r2SCAN+rVV10 gives a polar o-phase (Pca21) HfO2 (111) film with 8 layers of metal ions and vacuum on both sides (polar axis along c, in-plane lattice parameters relaxed, areas refer to the as-cut cell, clean surfaces) (remark: not checked against measurements) a ⟨q_Bader⟩ of cations in cation layer 7 (numbered from the surface that P points to) of 2.66 e and a ⟨q_Bader⟩ of cations in cation layer 8 (numbered from the surface that P points to) of 2.64 e.

r2SCAN+rVV10 gives a free-standing (011) film of 8 cation layers cut from polar orthorhombic (Pca21) ZrO2 (polar axis c, at -1.5% biaxial strain, bare, faces named by its polarization as cut) (remark: not checked against measurements; the film left that phase as it relaxed, and what it became depends on the search) a ⟨q_Bader⟩ of cations in cation layer 7 (numbered from the surface that P points to) of 2.65 e and a ⟨q_Bader⟩ of cations in cation layer 8 (numbered from the surface that P points to) of 2.62 e.

r2SCAN+rVV10 gives a free-standing (101) film of 8 cation layers cut from polar orthorhombic (Pca21) Hf0.5Zr0.5O2 (polar axis c, Hf and Zr in alternate planes, with 1 × (Cl⁻ added on the positive face and H⁺ added on the negative face) per 37 Å² cell) (remark: not checked against measurements) a ⟨q_Bader⟩ of cations in cation layer 7 (numbered from the surface that P points to) of 2.67 e and a ⟨q_Bader⟩ of cations in cation layer 8 (numbered from the surface that P points to) of 2.60 e.

r2SCAN+rVV10 predicts that a substrate-free alpha-Al2O3 film (R-3c corundum) with (01-12) orientation and 7 layers of cations (bare slab, Miller indices for a 4.8 × 4.8 × 13.0 Å cell) (remark: not checked against measurements) has a mean Bader charge of the cations in cation layer 7 from the higher-vacuum-level face of 2.50 e.